| formula | symmetry | system | method | longest Al–neighbour distance in the first coordination sphere [Å] | strain along the (001) plane normal [%] |
|---|---|---|---|---|---|
| InAl4P3As2 | Imm2 | -2.4% equibiaxial strain in (001) | HSE06 hybrid DFT | 2.442 | 2.325 |
| theta-aluminum oxide | - | -1% equibiaxial strain in (001) | r2SCAN meta-GGA | 1.984 | 0.528 |